Simulation summary

rev-vdW-DF2 run on the reaction RuO(EtCp)* → RuO* + (EtCp)* on Ru(0001) (remark: DFT didn't follow the whole path) finished: breaking Ru-C bond distance at the TS = 3.16 Å, imaginary frequency of the transition state (magnitude, rigid slab) = 41 cm-1, transition-state net Bader charge of the adsorbate = -0.83 e, ZPVE correction to the forward barrier height = -0.10 eV
rev-vdW-DF2 run on the reaction RuCl(CO)2* → RuCl(CO)* + CO* on Al-terminated RuAl(100) finished: breaking Ru-C bond distance at the TS = 2.60 Å, imaginary frequency of the transition state (magnitude, rigid slab) = 89 cm-1, transition-state net Bader charge of the adsorbate = -2.65 e, ZPVE correction to the forward barrier height = -0.04 eV